Calculated properties

Within r2SCAN+rVV10 with PBEsol's Born charges and ε∞, perovskite BaZrO3 ((111) film at +2% biaxial strain, space group R-3c, pseudocubic axes a ≤ b ≤ c, single domain at 0 K and fixed strain) (remark: not checked against measurements) is found to have a lowest principal static permittivity of 49.9, a middle principal static permittivity of 68.2 and a highest principal static permittivity of 69.2.

Within r2SCAN+rVV10//rev-vdW-DF2, SiIN(CH₃)₂* dissociation to SiN(CH₃)₂* + I* over the hexagonal MoSi₂(101̄1) surface with Si termination (remark: the same calculation in rev-vdW-DF2 missed its lab check; the saddle has no imaginary mode on a rigid slab) is found to have an activation barrier from the adsorbed reactant of 0.51 eV.

Within ωB97M-V//ωB97X-D3(BJ), the Mn(CO)₄ + H⁺ + 2e⁻ channel in the electron ionization of gas-phase MnH(CO)₄ (remark: not checked against measurements; a ground state's spin is unsure) is found to have a thermochemical threshold energy at 0 K of 16.34 eV.

the B–Tc pair (neutral atoms, isolated) (lowest electronic state found, head-on collision, vs. center-of-mass energy) was studied in scalar-relativistic LDA (remark: not checked against measurements), where its distance of closest approach (at 1 eV) equals 1.279 Å, its distance of closest approach (at 3 eV) equals 1.238 Å, its distance of closest approach (at 10 eV) equals 1.139 Å, its distance of closest approach (at 30 eV) equals 0.990 Å, its distance of closest approach (at 100 eV) equals 0.778 Å and its distance of closest approach (at 300 eV) equals 0.575 Å.

Within GGA-PBEsol, tantalum and nitrogen co-doped monoclinic HfO₂ (P21/c) with cation-site and anion-site dopant fractions of 12.5% and 6.25% respectively (unstressed, disorder represented by a single Hf₂₈Ta₄O₆₀N₄ quasirandom cell) (remark: not checked against measurements) is found to have an energy relative to the polar Pca21 phase of -75.2 meV per formula unit.

Within harmonic transition-state theory on RPBE//rev-vdW-DF2, the reaction MoCp(CO)2(NO)* → MoCp(CO)(NO)* + CO* on Mo(110) precovered with 11.4 H per nm² (cell cross-section 1.75 nm^2) (remark: the barrier may be too high, as the path starts above the reactants' lowest state; may be too fast, as any rise to the separated fragments isn't counted) is found to have a log10 of the reaction probability per collision from the gas (300 °C, if the layer doesn't block it) of 0.0.

perovskite-type LaScO₃ (coherently strained (111) film, biaxial ε∥ = +2%, P21/c symmetry, referred to pseudocubic axes with c ≥ b ≥ a) was studied in GGA-PBEsol (remark: the same calculation in PBEsol on the r2SCAN+rVV10 structure missed its lab check), where its optical permittivity along a equals 5.12, its optical permittivity along b equals 5.12 and its optical permittivity along c equals 4.95.

The band of the symmetric Hf-Cl stretch of Cl bonded to Hf (one mode per cell) at the reacting site after the step Ge-H* + HfCl4 → Ge-HfCl3* + HCl on Ge(100)-(2×1):H with one H bonded to each Ge of every dimer (supercell cross-section 1.3 nm²) was studied in r2SCAN+rVV10 (remark: not checked against measurements; this method's intensities are noisy on Si and Ge, and weak ones by twofold or more; the product may have lower forms), where its infrared intensity (per cell, field normal to the surface) equals 14 km/mol.

Within ωB97M-V//PBE0-D3(BJ), the gas-phase reaction Mg(acac)2(PMe3) → Mg(acac)2 + PMe3 (acac: acetylacetonato) (remark: not checked against measurements) is found to have a bond dissociation enthalpy at 298 K of 36.2 kJ/mol, a Gibbs energy of reaction at 298 K and 1 bar of -5 kJ/mol, a Gibbs energy of reaction at 500 K and 1 bar of -36 kJ/mol and a Gibbs energy of reaction at 700 K and 1 bar of -68 kJ/mol.

Within scalar-relativistic LDA, the Se–I pair (neutral atoms, isolated) (lowest-lying state found, measured from the free-atom dissociation limit) (remark: not checked against measurements) is found to have an interaction energy (0.3 Å apart) of 10571.9 eV, an interaction energy (0.35 Å apart) of 7190.4 eV, an interaction energy (0.4 Å apart) of 5025.9 eV, an interaction energy (0.45 Å apart) of 3539.7 eV, an interaction energy (0.5 Å apart) of 2574.7 eV and an interaction energy (0.6 Å apart) of 1468.0 eV.

pseudomorphic Ir on Au(100) (3 monolayers) was studied in r2SCAN+rVV10, where its work function equals 5.51 eV, its shortest distance from the first layer to substrate Au equals 2.84 Å, its Bader charge per atom of the first layer equals -0.01 e, its magnitude of the top layer's Hirshfeld spin moment per atom equals 0.00 μB and its top layer's d-band centre relative to the Fermi level equals -1.75 eV.

Within ωB97M(2)//PBE0-D3(BJ), the gas-phase reaction Zr(NMe2)3(OEt) → Zr(NMe2)3(OH) + C2H4 (remark: not checked against measurements) is found to have a reaction enthalpy at 298 K of 65.0 kJ/mol.

Within scalar-relativistic PBE0, the Co–Pt pair (neutral atoms, isolated) (lowest-lying state found, measured from the free-atom dissociation limit) (remark: not checked against measurements; lacks spin-orbit coupling, which matters here) is found to have an interaction energy (1.6 Å apart) of 5.708 eV, an interaction energy (1.8 Å apart) of 0.062 eV and an interaction energy (2 Å apart) of -2.112 eV.

SbMe3 adsorbed on hydroxylated α-Al2O3(0001), with 15.3 bridging OH per nm² (0.73 intact molecules per nm²) was studied in r2SCAN+rVV10, where its deformation energy of the surface equals 0.04 eV, its deformation energy of the adsorbate equals 0.01 eV, its interaction energy of the deformed adsorbate and surface equals -0.62 eV and its nonlocal dispersion term of the adsorption energy equals -0.31 eV.

magnesium-doped ZrO₂, monoclinic P21/c polymorph, 6.25% cation-site substitution, 3.12% of O sites vacant as compensation (in-plane lattice fixed to the polar phase's (001) plane at +2% biaxial strain, most stable orientation of this phase, one Zr₃₀Mg₂O₆₂ special quasirandom structure) was studied in r²SCAN (remark: not checked against measurements), where its shortest edge of the pseudocubic cell equals 5.154 Å, its middle edge of the pseudocubic cell equals 5.179 Å and its longest edge of the pseudocubic cell equals 5.362 Å.

an isolated pair of neutral Fe and Lu atoms (lowest electronic state found, classical scattering by the repulsive part of the potential, by centre-of-mass energy) was studied in scalar-relativistic r2SCAN (remark: not checked against measurements), where its momentum-transfer cross section (at 100 eV) equals 3.76 Å², its momentum-transfer cross section (at 300 eV) equals 2.51 Å², its momentum-transfer cross section (at 1000 eV) equals 1.49 Å² and its momentum-transfer cross section (at 3000 eV) equals 0.828 Å².

Within GGA-PBEsol, disorder due to antisite defects in ruthenium silicide RuSi (space group Pm3̄m) (long-range order parameter S = 0.91, with 1 fully ordered and 0 fully disordered) is found to have a root-mean-square displacement of the atoms from their lattice sites of 0.18 Å and a largest principal strain against the perfect crystal at equal volume (in any cell, uncertain by up to 2 points) of 0.8 %.

Within HISS, the V(In) defect in ZB InP (total spin moment of 1 μB in the 0 charge state and 2 μB in the -1 charge state, with a metastable structure in the 0 charge state) (remark: the same atoms are lower as another defect; may be a broken-symmetry spin state; the spin is unsure; such values missed their lab check) is found to have a vertical emission energy if radiative (electron capture at charge 0) of 0.59 eV, a vertical photoionization energy (electron release from charge -1) of 1.50 eV, a vertical emission energy if radiative (hole capture at charge -1) of 0.23 eV and a vertical photoionization energy (hole release from charge 0) of 1.14 eV.

CH₃CCCCH₃* → CH₃CCCCH₂* + H* on Al/Rh-terminated RhAl(110) was studied in RPBE//rev-vdW-DF2 (remark: not checked against measurements), where its reaction energy (each species adsorbed separately) equals -0.06 eV.

An In atom (bonded to 5 O and 1 H; to 5 O without the defect; 1.84 Å from the defect) at interstitial H (charge -1; as H on metal; nearest metals Zn at 1.7 Å, In at 1.8 Å, Ga at 3.0 Å, Zn at 3.0 Å and Ga at 3.5 Å) in a-InGaZnO₄ cooled at a rate of 270 × 10¹² K/s was studied in HSE06 on r2SCAN geometries (remark: such values missed their lab check, which had only other elements; a learned potential made the glass; usually not the lowest form at this charge), where its quadrupole coupling C_Q of ¹¹⁵In equals -335 MHz.

The Cᵢ defect in Ni (space group Fm3̄m) (FM, ground-state site, C–Ni CN = 6, μ_C from CH₄ less the released H₂) was studied in RPBE (remark: this method missed its lab check on heats of solution), where its solution energy (without zero-point energy) equals 2.07 eV and its solution energy (with zero-point energy) equals 1.54 eV.

the gas-phase reaction [BaH2]2 → 2 BaH2 was studied in a collision-limit estimate on ωB97M(2)//PBE0-D3(BJ) (remark: not checked against measurements), where its log10 of an upper bound on the high-pressure rate constant in s⁻¹ (200 °C) equals -6.9, its log10 of an upper bound on the high-pressure rate constant in s⁻¹ (300 °C) equals -2.4 and its log10 of an upper bound on the high-pressure rate constant in s⁻¹ (400 °C) equals 0.7.

C on Si's site in beta-Si3N4 (space group P63/m) (neutral, 1e20 defects/cm³) was studied in PBEsol (partly with r2SCAN force constants) + T-matrix and Boltzmann transport (remark: the same calculation in r2SCAN missed its lab check; this method makes the pure crystal's conductivity far too high), where its mean phonon-defect scattering rate from the mass change alone (2 THz) equals 0.049 ns⁻¹, its mean phonon-defect scattering rate from the mass change alone (3 THz) equals 0.29 ns⁻¹, its mean phonon-defect scattering rate from the mass change alone (4 THz) equals 0.67 ns⁻¹, its mean phonon-defect scattering rate from the mass change alone (6 THz) equals 4.1 ns⁻¹, its mean phonon-defect scattering rate from the mass change alone (8 THz) equals 14 ns⁻¹ and its mean phonon-defect scattering rate from the mass change alone (12 THz) equals 23 ns⁻¹.

Within rev-vdW-DF2, the Al/Sc-terminated (111) face of Al₃Sc with one iridium atom substituted at a top-layer aluminum site is found to have a height of Ir above the clean surface's top atoms of -0.48 Å, a displacement of Ir from the lattice site of 0.49 Å, a distance from Ir to the nearest Al of 2.64 Å, a distance from Ir to the nearest Sc of 2.66 Å, a Bader charge of Ir of -2.63 e and a largest displacement of a host atom of 0.17 Å.